DFT results

DFT (PBEsol) run on Re2GaCsO6 [No. 123] (remark: doubtful) finished: net magnetization = 0.0 μB/atom
DFT (PBE) run on Bi2RuFeO6 [R3], +2.4% biaxial strain in the (0001) plane, other dimensions held (remark: not the ground state; doubtful) finished: net magnetization = 0.4 μB/atom
DFT (r2SCAN) run on VCoAgF6 [No. 35] finished: net magnetization = 0.0 μB/atom
PBE+U run on Au4GdSi2 [No. 131] finished: net magnetization = 1.0 μB/atom
PBE+U run on Mn2TeO4 [P21/c] finished: net magnetization = 0.0 μB/atom
DFT (r2SCAN) run on SnHgEr [No. 216] finished: net magnetization = 0.9 μB/atom
DFT-LDA run on ilmenite-type MnSnO3 [R-3], +1.5% biaxial strain in the (0001) plane finished: net magnetization = 0.0 μB/atom
DFT-LDA run on Sr2HfRuO6 [I4/m] finished: net magnetization = 0.2 μB/atom
DFT (PBE) run on FeTiSc2O6 [No. 38] finished: net magnetization = 0.4 μB/atom
DFT (PBE) run on Ba2FeNbO6 [P4/mmm] finished: net magnetization = 0.4 μB/atom
PBE+U run on CdMnSe2 [P3m1] finished: net magnetization = 1.2 μB/atom
rSCAN run on manganese gallium sulfide (MnGa2S4) [No. 82], spins ferromagnetic finished: net magnetization = 0.7 μB/atom
DFT (r2SCAN) run on iron diiodide (FeI2), two-dimensional (2D) nanosheet finished: net magnetization = 1.3 μB/atom
DFT-LDA run on AgCo [No. 187] finished: net magnetization = 0.8 μB/atom
DFT (PBE) run on Al8Mn4La [No. 139] finished: net magnetization = 0.7 μB/atom
DFT (PBE) run on Pd3Ni2Au4Sb3 [No. 156] finished: net magnetization = 0.1 μB/atom
DFT (PBE) run on Co8WTaTi2 [No. 160] finished: net magnetization = 0.2 μB/atom
DFT-LDA run on SnFe4Ge7 [No. 38] finished: net magnetization = 0.4 μB/atom
DFT (PBE) run on Ni4CoMn3 [No. 65], +0.8% biaxial strain in the (001) plane (remark: doubtful) finished: net magnetization = 1.8 μB/atom
DFT (r2SCAN) run on AlNi3Fe3Sb [No. 38], +1.5% biaxial strain in the (001) plane finished: net magnetization = 1.1 μB/atom
PBE+U run on Co7InO12 [No. 204] finished: net magnetization = 0.1 μB/atom
DFT (PBE) run on MnVO3 [No. 155] finished: net magnetization = 1.2 μB/atom
DFT (PBE) run on FeInO3 [No. 148] finished: net magnetization = 0.0 μB/atom
DFT (PBE) run on Co2RhIr [No. 166] finished: net magnetization = 1.0 μB/atom
AM05 run on manganese diboride (MnB2) [No. 191], -3% biaxial strain in the (0001) plane finished: net magnetization = 0.0 μB/atom [observed: unstrained MnB2 (AlB2 type, P6/mmm): saturation moment per atom = 0.0633 μB]
PBE+rVV10L run on K2NiF4-type NiLa2O4, at 2 GPa finished: net magnetization = 0.2 μB/atom
LDA+U run on AgFeC2O6 [R-3], -3% uniaxial strain along [0001] (remark: not the ground state) finished: net magnetization = 0.5 μB/atom
PBE+U run on Cs2Mn6O13 [C2/m] finished: net magnetization = 0.9 μB/atom
PBE+D2 run on CuNi2Ru [No. 160] finished: net magnetization = 0.2 μB/atom
DFT-LDA run on NiAs-type chromium monoarsenide finished: net magnetization = 1.0 μB/atom [observed: CrAs (zincblende, F-43m): saturation moment per atom = 1.5 μB (film, 300 K, epitaxial on GaAs(001), field in plane, SQUID magnetometry)]
DFT (PBEsol) run on Ga4Cr [No. 12], +1% biaxial strain in the (001) plane finished: net magnetization = 0.0 μB/atom
LAK run on FeSe [Cmme] finished: net magnetization = 0.0 μB/atom